| formula | symmetry | system | functional | average surface stress (fxx + fyy)/2 (positive in tension) [N/m] |
|---|---|---|---|---|
| La2PdSb2 | P6_3mc | (10-10) slab, outermost layer La (out of La2Sb), subsurface half a layer of Pd2Sb2, LaSb (out of La2Sb) and La2Sb | r2SCAN+rVV10 | -0.1 |
| MnGa12 | Im-3m | (110) slab, outermost layer half a layer of Ga, subsurface 4 Ga | DFT (r2SCAN) | 0.2 |
| α-HgI2 | P42/nmc | (114) surface, ending in I over Hg | r2SCAN+rVV10 | 0.0 |
| Cu2Cr3GeS8 | R-3m | (10-11) slab, outermost layer half a layer of Cr, subsurface Cu | DFT (r2SCAN) | -0.2 |
| Ca2Co6P5 | I4/mmm | (103) surface, ending in half a plane of P over P and Co | DFT (r2SCAN) | 0.2 |
| NbAu | Cmme | (111) slab, outermost layer Au, subsurface Nb | DFT (r2SCAN) | 1.7 |
| 1T-silicon ditelluride | - | (10-11) slab, outermost layer Te, subsurface Si | r2SCAN+rVV10 | 0.6 |
| CeCo4B4-type YRh4B4 | - | (100) slab, outermost layer B, subsurface half a layer of Rh and YRh2B2 | DFT (r2SCAN) | 1.4 |
| CaRhIn4 | Pmma | (101) slab, outermost layer half a layer of In, subsurface Ca | DFT (r2SCAN) | 0.7 |
| Sr3Co(CN)3 | P63/m | (10-10) surface, ending in N over Sr | DFT (r2SCAN) | 0.5 |
| Bi2Mg4O9 | P-3c1 | (0001) slab, outermost layer Mg, subsurface 3 O | DFT (r2SCAN) | -2.3 |
| α-Zn2V2O7 | C2/c | (11-1) surface, ending in O over O and ZnO | DFT (r2SCAN) | 1.8 |
| Tl | P63/mmc | (10-10) surface, ending in Tl over Tl | DFT (r2SCAN) | 1.1 |
| MnTa4S8 | P6_3/mmc | (0001) slab, outermost layer half a layer of Mn, subsurface 4 S | DFT (r2SCAN) | -0.2 |
| CeYbS3 | Cmcm | (011) slab, outermost layer S, subsurface S, S and Ce2Yb2 | DFT (r2SCAN) | 1.2 |
| SnGeS3 | P21/c | (010) surface, ending in S over Sn | r2SCAN+rVV10 | 0.2 |